DFT results

formula, symmetry, case, functional, remark, result
MnP-type PdSi, Pnma, "structure optimized with r2SCAN, axes chosen so that c > a > b", r2SCAN + SOC + Boltzmann transport with a constant mean free path, not checked against measurements, "relative resistivity change in a transverse magnetic field (orbital effect, averaged over three axes, B times mean free path of 100 T nm) 1.6 %; relative resistivity change in a transverse magnetic field (orbital effect, averaged over three axes, B times mean free path of 1000 T nm) 36 %; ordinary (orbital) longitudinal magnetoresistance averaged over three axes at a field–mean-free-path product of 100 T nm 0.46 %; ordinary (orbital) longitudinal magnetoresistance averaged over three axes at a field–mean-free-path product of 1000 T nm 9.7 %"
(10-10) face of AlN whose topmost Al atoms each carry one NH2 and whose topmost N atoms each carry one H, -, "band of the N-H stretch of NH bonded to Al and Hf (one mode per cell) at the reacting site after the step N-H* + Hf(NEtMe)4 → N-Hf(NEtMe)3* + HNEtMe, computational cell 0.9 nm² in area", r2SCAN+rVV10, not checked against measurements; noisy force constants; the product may have lower forms, IR intensity per cell with the field normal to the surface 0.6 km/mol
pristine TiN(100), -, "Si atom (in C3H9Si; bonded to 3 C, and to N of the surface) of the adsorbed product of the step SiMe3(NMe2) → SiMe3* + NMe2*, coverage 0.86 × 10¹⁴ cm⁻²", RPBE ΔSCF on r2SCAN+rVV10 geometries, "its lab check passed, but had no case like this; the product may have lower forms; the hole is probably overscreened in this small cell", "binding energy of the Si 2p3/2 photoemission line (zero at the Fermi level, calibrated using one measured line) 101.56 eV"
RuCpEt(CO)2 adsorbed on amorphous Si3N4 with 4.3 NH2 and 4.3 NH per nm², -, "coverage 0.86 per nm², reacted: 1 of its C on 1 N, 1 of its O on 1 Si, inserted into a surface bond, and in the surface 1 Si-N bond opened", r2SCAN+rVV10, "not checked against measurements; one small patch, and a learned potential made the glass; the surface is metastable, as it has a lower form; other products may be lower", adsorption energy of the reacted state relative to the gas-phase molecule (negative if exothermic) -1.04 eV
prereaction complex for gas-phase formation of SiCl3N(CH3)2 and H2 from SiHCl3 and HN(CH3)2 by protonolysis, -, singlet state, ωB97X-D3(BJ), -, entropy change from the isolated reactants at 298 K and 1 bar -165.4 J/(mol K); Σq_Hirshfeld (atoms of reactant 1) -0.25 e
an isolated pair of neutral Kr and Tl atoms, -, "lowest electronic state found, relative to the separate atoms", scalar-relativistic CCSD(T), not checked against measurements, pair interaction energy at an interatomic distance of 0.5 Å 3456.9 eV; pair interaction energy at an interatomic distance of 0.6 Å 1870.4 eV; pair interaction energy at an interatomic distance of 0.7 Å 1097.6 eV; pair interaction energy at an interatomic distance of 0.8 Å 670.2 eV; pair interaction energy at an interatomic distance of 0.9 Å 415.6 eV; pair interaction energy at an interatomic distance of 1 Å 262.8 eV
AlSb, F-43m, "slip by 1/6[11-2] on (111), in the glide set, under 2% compressive biaxial strain in the plane", LDA on r2SCAN geometries, not checked against measurements, unstable stacking fault energy γ_usf with relaxation only normal to the slip plane 1188 mJ/m²; GSFE at full slip (normal relaxation only) 17.1 mJ/m²
conversion of adsorbed Al(CH3)2Cl2 and adsorbed RuCl(CO)3 into adsorbed Ru(CH3)Cl(CO)3 and adsorbed Al(CH3)Cl2 on Al-terminated RuAl(100), -, -, rev-vdW-DF2, this method puts whole depositions too far uphill, reaction energy at infinite separation of the adsorbed species 0.75 eV
alpha-Al2O3, R-3c, "substitutional Pt impurity at the Al site (Pt_Al), q = +1, defect density 1×10²⁰ cm⁻³, without phonon-carrier scattering", PBEsol (partly with r2SCAN force constants) + T-matrix and Boltzmann transport, the same calculation in r2SCAN missed its lab check on dopants that give free carriers, mean phonon-defect scattering rate τ⁻¹ at 2 THz from the mass perturbation VM alone 6.1 ns⁻¹; mean phonon-defect scattering rate τ⁻¹ at 3 THz from the mass perturbation VM alone 130 ns⁻¹; mean phonon-defect scattering rate τ⁻¹ at 4 THz from the mass perturbation VM alone 470 ns⁻¹; mean phonon-defect scattering rate τ⁻¹ at 6 THz from the mass perturbation VM alone 73 ns⁻¹; mean phonon-defect scattering rate τ⁻¹ at 8 THz from the mass perturbation VM alone 66 ns⁻¹; mean phonon-defect scattering rate τ⁻¹ at 12 THz from the mass perturbation VM alone 39 ns⁻¹
amorphous InGaZnO4 surface with OH at an areal density of 6.9 nm⁻², -, "C atom (in C2H5Zn; bonded to 3 H and C) of the adsorbed product of the step O-H* + ZnEt2 → O-ZnEt* + C2H6, coverage 0.86 × 10¹⁴ cm⁻²", r2SCAN on r2SCAN+rVV10 geometries, "one small patch, and a learned potential made the glass; the surface is metastable, as it has a lower form; the product may have lower forms", "C Bader charge (ground state) -0.01 e; net Bader charge of the core-ionized carbon atom, core-hole charge included -1.08 e; extra electrons in the adsorbate's Bader volumes with the core hole relative to the ground state (overestimate of charge transfer) 0.12"
amorphous In-Zn mixed oxide with a molar In-to-Zn ratio of 1:5, -, "Zn atom (bonded to 4 O; 2.40 Å from the defect) at interstitial H (charge +1; as a hydroxyl; nearest metals Zn at 2.4 Å, Zn at 2.5 Å, Zn at 2.5 Å, Zn at 2.6 Å and Zn at 2.7 Å)", LAK on r2SCAN geometries, such values missed their lab check; a learned potential made the glass; includes a lasting rearrangement of the glass, ⁶⁷Zn quadrupolar coupling constant C_Q -16.6 MHz
single In-for-Mo substitution 3.1 Å under the terminating Si plane of tetragonal MoSi2(112), -, -, r2SCAN+rVV10 on rescaled rev-vdW-DF2 geometries, "the same calculation in rev-vdW-DF2 missed its lab check on pure metals; metastable, as a structure with a displaced host atom lies lower", "substitutional incorporation energy (In source: gaseous InH3 minus 3/2 H2, Mo sink: crystalline Mo) 2.27 eV; segregation energy relative to the equivalent site 5.0 Å below the surface (negative if this site is favored) -0.60 eV"
gaseous GeCl2(OiPr), -, name: dichloro(isopropoxo)germanium, ωB97M-V//ωB97X-D3(BJ), -, Cl 3p component of the MO emptied upon vertical ionization 29 %; Ge 4s component of the MO emptied upon vertical ionization 24 %; Ge 4p component of the MO emptied upon vertical ionization 24 %; O 2p component of the MO emptied upon vertical ionization 15 %; contribution from outside the free atoms' occupied shells to the orbital emptied by vertical ionisation 5 %; root-mean-square (RMS) radius of the orbital from which the electron is removed in vertical ionization 2.0 angstrom
a-HfO2 slab with 6.7 surface OH per nm², -, "reaction O-[C4H12NSi]* + Hf(NEtMe)4 → O-Hf(NEtMe)3* + [C4H12NSi]NEtMe (Hf(NEtMe)4 = tetrakis(ethylmethylamido)hafnium) at a full inhibitor layer of bis(dimethylamino)dimethylsilane (bound by SiMe2(NMe2)2 + H* → SiC4H12N* + C2H7N; 1.7 per nm²), supercell area 1.19 nm², p_gas = 10 Pa", transition-state theory on r2SCAN+rVV10, "not checked against measurements; a higher saddle may lie on the way; from a constrained structure, not a true saddle; one patch of a glass that a learned potential made; other bonds change too; the true top may be higher; with estimated vibrations", log10 of the prefactor of the reaction from the adsorbed state in s⁻¹ at 250 °C 11.0; log10 of the rate constant from the adsorbed state in s⁻¹ at 250 °C -7.0
gaseous OsS, -, name: osmium monosulfide, PBE0-D3(BJ)//ωB97X-D3(BJ), not checked against measurements, vertical IP 8.19 eV
4H-SiC, P63mc, "Au interstitial migration, path: the lowest for long-range travel within one plane, charge +1", PBEsol, not checked against measurements, migration barrier 0.91 eV
B-doped wurtzite Ga0.75Sc0.25N with B on 12.5% of cation sites, -, "σ = 0, Ga30Sc12B6N48 SQS (one configuration), homogeneous P reversal, wurtzite → h-BN-like → inverted wurtzite", LDA, -, spontaneous polarization Ps (half the switched charge along c) 124.4 μC cm⁻²
one Ge atom filling a monovacancy 2.1 Å beneath the Cu(111) surface, -, -, RPBE on rescaled rev-vdW-DF2 geometries, the same calculation in rev-vdW-DF2 missed its lab check on pure metals, "E_sub (Ge replacing Cu, solid Ge and Cu as references) 0.10 eV; segregation energy relative to the equivalent site 4.1 Å below the surface (negative if this site is favored) 0.07 eV"
amorphous Ga-Zn mixed oxide with a molar Ga-to-Zn ratio of 1:2, -, "Ga atom (bonded to 4 O; 3.54 Å from the defect) at an O vacancy (charge 0; the missing O was bonded to 2 Ga and 2 Zn; nearest metals Ga at 1.6 Å, Ga at 1.7 Å, Zn at 2.6 Å, Zn at 2.8 Å and Zn at 3.3 Å)", HSE06 on r2SCAN geometries, such values missed their lab check; a learned potential made the glass; includes a lasting rearrangement of the glass, ⁷¹Ga quadrupolar coupling constant C_Q -24.7 MHz
sinoite (Si2N2O), -, "O vacancy (V_O), net magnetization 0 μB (q = 0), 1 μB (q = -1)", HSE06, such values missed their lab check, "reorganisation energy λ for q = 0, starting at the q = -1 equilibrium geometry 1.03 eV; Huang–Rhys factor in charge state 0, starting from the geometry of charge state -1 15; effective phonon energy ħΩ in charge state 0, along the 0/-1 configuration coordinate 59 meV; reorganisation energy λ for q = -1, starting at the q = 0 equilibrium geometry 0.95 eV; Huang–Rhys factor in charge state -1, starting from the geometry of charge state 0 14; effective phonon energy ħΩ in charge state -1, along the 0/-1 configuration coordinate 61 meV"
RuSi, Pm-3m, one B atom captured by the Si monovacancy, PBEsol on rescaled r2SCAN geometries, not checked against measurements, log₁₀ cv for 50% B trapping at 100 °C (cv in vacancies per host atom) -24.0; log₁₀ cv for 50% B trapping at 400 °C (cv in vacancies per host atom) -13.8; log₁₀ cv for 50% B trapping at 800 °C (cv in vacancies per host atom) -9.0
wurtzite AlN co-doped with Zn (12.5% of cation sites) and Zr (12.5% of cation sites), -, "fully relaxed, single Al36Zn6Zr6N48 SQS", r2SCAN+rVV10, -, average QTAIM atomic charge of Al 2.50 e; average QTAIM atomic charge of Zr 2.30 e; average QTAIM atomic charge of Zn 1.09 e; average QTAIM atomic charge of N -2.29 e
a free-standing (010) film of 6 cation layers cut from polar orthorhombic (Pca21) ZrO2, -, "polar axis c, with 1 × (3 O replaced by 2 N) on each face per 27 Å² cell", LDA on r2SCAN+rVV10 geometries, not checked against measurements, "surface formation energy (mean of both faces, relative to the crystal and free NH3 and H2O at 0 K) 4.8 J m⁻²; E_form referenced to monoclinic P21/c bulk and free molecular NH3 and H2O at 0 K 1368.1 meV per cation; total energy of the corresponding bulk phase relative to the bulk m-phase (P21/c) 40.1 meV per cation; formation energy from the clean slab per 2 N substituted for 3 O (NH3 consumed, H2O released, negative if exothermic) 4.740 eV; magnitude of the vacuum-level step across the film 0.00 eV"
the aqueous cleavage of the Nb-N bond of NbO(OH)2-NHNbO(OH)2 (a cluster model of the oxidised surface of a nitride of Nb) by F⁻, -, "3 further explicit waters, etchant at 1 mol/L, a path on which the metal first binds the new group", ωB97M-V/SMD//B3LYP-D4, "this method missed its lab check; the vibrations don't confirm a saddle; includes the metal's uptake of water; the metal may hold too few waters; forms with a further bridge, which can be much lower, were left out", electronic energy change from the isolated reactants to transition state 2 (Nb-N bond dissociation) -133.4 kJ mol⁻¹
wurtzite GaN, P63mc, "Fe–vacancy complex (Fe_Ga–V_N), charge +1, spin 5/2, about Cs symmetry, nucleus: Ga with 4 N at 1.94 to 1.95 Å, 3.2 Å from the atom with the most spin", PBEsol on HSE06 geometries, -, ⁶⁹Ga quadrupolar coupling constant CQ 4.55 MHz; Voronoi atomic spin population ρ 0.019 electrons
amorphous 1:3:2 indium-gallium-zinc oxide, -, "Ga atom (bonded to 4 O; 3.19 Å from the defect) at an O vacancy (charge 0; the missing O was bonded to 1 In and 3 Ga; nearest metals Ga at 1.4 Å, Ga at 1.5 Å, Ga at 2.4 Å, In at 2.4 Å and Ga at 3.2 Å)", HSE06 on r2SCAN geometries, such values missed their lab check; a learned potential made the glass, ⁷¹Ga quadrupolar coupling constant C_Q 16.5 MHz
amorphous 1:2:1 indium-gallium-zinc oxide, -, "O atom (bonded to 1 In, 1 Ga and 1 Zn at 1.85 to 2.13 Å), non-defective cell, melt-quench realization 2", r2SCAN, such values missed their lab check; a learned potential made the glass, C_Q (e²qQ/h) of ¹⁷O 4.33 MHz; electric field gradient asymmetry parameter 0.75
CuAu-type In0.5Ga0.5As, -, "interstitial As (As_i), alternating In and Ga (001) planes (real alloy largely random), charge state +1", r2SCAN, "such values missed their lab check, which had only other elements; one k-point can split like atoms by about 0.3 eV", "initial-state shift in Ga 2p core-electron binding energy (ΔCEBE) from its perfect-crystal value, for a single atom 4.4 Å from the defect center 0.03 eV; In 3d binding energy shift from the defect-free crystal in the initial-state approximation, for one atom 4.5 Å from the defect centre (lower value of 2 site types at this distance) 0.23 eV; initial-state chemical shift of the indium 3d binding energy, referenced to the perfect lattice, for the atom with the higher value of 2 distinct kinds lying 4.5 Å from the centre of the defect 0.37 eV; initial-state shift in Ga 2p core-electron binding energy (ΔCEBE) from its perfect-crystal value, for a single atom 4.5 Å from the defect center 0.16 eV"
clean (0001) surface of ruthenium, -, "surface Ru atom (bonded to 9 Ru, and to N of the adsorbate; 0.1 Å above the adsorbate-free surface's top heavy atom) beside intact adsorbed trimethyl(pyrrolidino)silane, coverage 0.99 × 10¹⁴ cm⁻²", r2SCAN+rVV10, -, shortest Ru-Ru bond distance 2.64 angstrom; d_max(Ru–Ru) 2.75 angstrom; length of the Ru-N bond to the adsorbed species 2.41 angstrom
B2 ScPt, Pm-3m, r2SCAN structure, r2SCAN + SOC, the lattice has imaginary phonons at 295 K in one or more functionals, "ρ₀ × λ, isotropic constant electron mean free path 8.28 ×10⁻¹⁶ Ω m²"
gas-phase dissociative electron attachment e⁻ + Nb(NtBu)Cl3 → NbCl3 + NtBu⁻, -, -, PBE0-D3(BJ)//ωB97X-D3(BJ), not checked against measurements; the double hybrid and the other functionals disagree, 0 K thermochemical threshold energy 5.29 eV
bare molybdenum(110), -, "reaction [C4H10N]* + MoCl5 → Cl* + [C4H10N]MoCl4 at a full inhibitor layer of butylamine (bound by BuNH2 → C4H10N* + ½ H2; 5.9 per nm²), supercell area 1.54 nm², p_gas = 10 Pa", transition-state theory on optB88-vdW//r2SCAN+rVV10, "not checked against measurements; each molecule is taken to wait as the bound ion; from a constrained structure, not a true saddle; the adsorbed precursor is ionized, so this holds only at about one per cell; the top may be a constrained point on the way into the layer; with estimated vibrations", "log10 of the net rate per site in s⁻¹ at 250 °C, ignoring competing reactions -14.0; log10 of the net rate per site in s⁻¹ at 400 °C, ignoring competing reactions -10.3; log10 of the net rate per site in s⁻¹ at 550 °C, ignoring competing reactions -8.5"